Computed values

We ran r²SCAN on Ca4Nb2O9 (calcium niobium oxide) (space group P1, triclinic) and found that its nearest neighbours (Nb–O) is 1.87 Å and its nearest neighbours (Ca–O) is 2.23 Å.
We ran r²SCAN on Sc3Fe8Al (space group R3m) and found that its nearest neighbours (Fe–Fe) is 2.41 Å, its nearest neighbours (Fe–Al) is 2.84 Å and its nearest neighbours (Sc–Fe) is 2.84 Å.
When Ba3Sc2UO9 (barium scandium uranium oxide) (space group P-3m1, trigonal) is calculated with r²SCAN, the nearest neighbours (Sc–O) is 2.04 Å, the nearest neighbours (U–O) is 2.08 Å and the nearest neighbours (Ba–O) is 2.87 Å.
When C8H9ClO2 (space group Pnma, orthorhombic) is calculated with r2SCAN+rVV10, the nearest neighbours (C–H) is 1.08 Å, the nearest neighbours (C–O) is 1.35 Å, the nearest neighbours (C–C) is 1.38 Å and the nearest neighbours (C–Cl) is 1.75 Å.
We ran r²SCAN on the Nb-Fe compound Nb3Fe (space group Pm-3n, cubic) and found that its nearest neighbours (Nb–Nb) is 2.55 Å and its nearest neighbours (Nb–Fe) is 2.85 Å.
We ran r²SCAN on the Sc-Mg-Al compound ScMgAl2 (space group P4/mmm, tetragonal) and found that its nearest neighbours (Mg–Al) is 2.97 Å and its nearest neighbours (Sc–Al) is 2.97 Å.
We ran r²SCAN on the Mg-Ag-Zn-Ga compound Mg2Ag4ZnGa2 (space group C2/m, monoclinic) and found that its nearest neighbours (Ag–Ga) is 2.74 Å, its nearest neighbours (Ag–Zn) is 2.74 Å and its nearest neighbours (Mg–Ag) is 2.81 Å.
When Tl2Pb2O3 (space group C2/c) is calculated with r²SCAN, the nearest neighbours (Pb–O) is 2.20 Å and the nearest neighbours (Tl–O) is 2.37 Å.